Simulation summary

crystal; space group; theory; energy relative to the composition-weighted average of ZnTe and ZnSe in their F-43m forms [meV atom⁻¹]
Zn2TeSe; P-4m2; PET-MAD-S 1.6 (machine-learned potential); 21.81